Calculated properties

- orthorhombic Ti2Mn3PdCd2 (space group #69): PET-OMat-S (machine-learned potential) bulk modulus B 102 GPa
- Zr4SiGe7 (space group Cm): SevenNet-l3i5 (machine-learned potential) shear modulus (VRH average) 49.57 GPa, polycrystalline Young's modulus (Hill) 129.1 GPa, highest phonon frequency at q = 0 for the cell used in the calculation 266.5 1/cm, mixing energy relative to ZrSi2 and ZrGe2 in the Cmcm structure 9.475 meV atom⁻¹, Poisson's ratio νH in the Hill approximation 0.302, vL (polycrystal) 5.078 km/s
- orthorhombic MgZnHfO4 (space group #74), neutral magnesium antisite on the hafnium site, 28 atoms per supercell: HSE06 calculated largest spacing between adjacent energy levels near the Fermi level 4.099 eV, calculated energy gap between occupied and unoccupied states 0.000 eV, total spin moment per cell 2 μB, max. atomic spin moment ms 0.490 μB
- SrZnO2 (space group P3121), N substituting for O, 1 in 18: r2SCAN a-axis length 5.680 Å, unit-cell parameter c 6.510 Å, average distance from the impurity site to the 2 nearest atoms 1.947 Å, change in average atomic volume 0.363 %
- cubic BaPtGa (space group #198), (001) surface plane, slab thickness = 6.8 Å: HSE06 calculated E_gap 0.00 eV
- orthorhombic Si3C4 (space group #44), substitutional gallium impurity at the silicon site (site 6 of 6), 8.33% Ga doping: r2SCAN DOS near EF (about ±0.4 eV) 0.067 states/eV per atom
- hexagonal InGaO3 (space group P63/mmc), Ru substituting for Ga, 1 in 6: mBEEF calculated largest spacing between adjacent energy levels near the Fermi level 0.998 eV, calculated energy gap between occupied and unoccupied states 0.000 eV; vs experimental value: undoped InGaO3 (β-Ga2O3 type, C2/m): band gap 3.3 eV (approximate)
- HgZn2S2Se (space group R3m): Stillinger-Weber (force field) stiffness matrix element C44 25.05 GPa, Poisson's ratio νH in the Hill approximation 0.348, vL (polycrystal) 4.347 km/s, transverse acoustic velocity vT in polycrystalline form 2.097 km/s, elastic Debye temperature θD 249.2 K
- orthorhombic SnSi5CGe5 (space group #25), neutral carbon antisite on the tin site, 48 atoms per supercell: GFN1-xTB (tight binding) DOS near EF (about ±0.4 eV) 0.077 states/eV per atom
- orthorhombic Sr2Bi2O7 (space group #74), substitutional barium impurity at the strontium site (site 1 of 2), 1 in every 8 substituted: BLYP (remark: doubtful: it includes the strain energy of another functional's geometry) ΔE_sub 0.45 eV
- triclinic Cs2Rb2Ag3AuS2Se2 (space group #1): PET-MAD-S 1.6 (machine-learned potential) bulk modulus B 15 GPa
- orthorhombic MoPd5 (space group #65), (010) surface plane, slab thickness = 11.6 Å: PET-MAD-S 1.6 (machine-learned potential) surface energy per unit area 1.48 J/m²
- trigonal FeCo5 (space group #164), (10-10) surface plane, slab thickness = 10.2 Å: HSE12s (remark: doubtful: it includes the strain energy of another functional's geometry) surface energy per unit area 2.86 J/m²
- orthorhombic TiCuAl (space group #38), neutral copper antisite on the titanium site (next to 5 Al, 7 Cu and 4 Ti), 36 atoms per supercell: HSE06 DOS near EF (about ±0.4 eV) 0.372 states/eV per atom, spin polarization P close to the Fermi level -0.22 %, total spin moment per cell 14.71 μB, max. atomic spin moment ms 1.268 μB
- ZrNi5Al4 (space group P4/mmm), (110) surface, 8.2 Å film: HSE06 (remark: doubtful: it includes the strain energy of another functional's geometry) surface energy per unit area 1.66 J/m²
- Ti2Ni (space group I4/mcm), neutral N interstitial, 24-atom cell: r2SCAN maximum atomic displacement in the host lattice 0.340 Å
- hexagonal TiVInC (space group #186), (11-20) surface plane, slab thickness = 7.6 Å: PBEsol surface energy per unit area 2.42 J/m²
- Ti2Ta2CoAl7 (space group Imm2), neutral Ti vacancy (site 1 of 2), 24-atom cell: HISS DOS near EF (about ±0.4 eV) 0.287 states/eV per atom, spin polarization P close to the Fermi level 2.87 %, total spin moment per cell 2.966 μB, max. atomic spin moment ms 1.903 μB
- zinc-blende beryllium oxide, (110) surface plane, slab thickness = 10.8 Å: HISS (remark: doubtful: it includes the strain energy of another functional's geometry) surface energy per unit area 1.62 J/m²
- AgBiSBr2 (space group Cmcm), neutral Ag vacancy, 30-atom cell: r²SCAN+D3(BJ) mean outward NN displacement Δr around the defect -0.035 Å, maximum atomic displacement in the host lattice 0.110 Å
- tetragonal Ca4BiTe2I (space group #139), neutral iodine antisite on the calcium site (next to 2 Bi, 2 I and 2 Te), 32-atom supercell, referenced to the pure elements: PBEsol (remark: doubtful) ΔEf 3.09 eV
- tetragonal U2Pd2Sn (space group #127), (100) surface plane, slab thickness = 3.7 Å: GAM (remark: doubtful: it includes the strain energy of another functional's geometry) surface energy per unit area 1.29 J/m²
- monoclinic Li2MnTeO6 (space group #5), neutral oxygen vacancy (site 3 of 3), 30 atoms per supercell: PBEsol calculated largest spacing between adjacent energy levels near the Fermi level 0.840 eV, calculated energy gap between occupied and unoccupied states 0.840 eV
- hexagonal ZrAuCu (space group #187), substitutional cadmium impurity at the copper site, 1 in every 12 substituted: PET-OMat-S (machine-learned potential) ΔE_sub 0.32 eV
- monoclinic monocalcium aluminate (CaAl2O4) (space group #11), (010) surface plane, slab thickness = 5.7 Å: PBEsol ionization energy 5.47 eV
- HfTiNi8 (space group P4/m): PBEsol bulk modulus B 206 GPa
- orthorhombic Zr3TiVN5 (space group #44), (010) surface plane, slab thickness = 8.9 Å: LDA (remark: not the ground state; doubtful: it includes the strain energy of another functional's geometry) surface energy per unit area 1.81 J/m²
- tetragonal BeZnGe2As4 (space group #82), (100) surface plane, slab thickness = 13.8 Å: LDA calculated E_gap 0.76 eV
- trigonal Cs2LaAgI6 (space group #164): HSE06 calculated minimum direct energy gap 3.462 eV
- hexagonal CoPdNi2 (space group #187), (11-20) surface plane, slab thickness = 5.1 Å: PBEsol surface energy per unit area 2.32 J/m²
- monoclinic AlIn3Br12 (space group #5): PET-OMat-S+D3(BJ) (machine-learned potential) shear modulus (VRH average) 7.84 GPa, polycrystalline Young's modulus (Hill) 19.96 GPa, highest phonon frequency at q = 0 for the cell used in the calculation 295.1 1/cm, mixing energy relative to InBr3 and AlBr3 in the C2/m structure 4.022 meV atom⁻¹, Poisson's ratio νH in the Hill approximation 0.273
- Ga3Al3PSb5 (space group Pmm2), neutral Al vacancy (site 3 of 3), 24-atom cell, from the pure elements: WC (remark: doubtful: it includes the strain energy of another functional's geometry) ΔEf 2.16 eV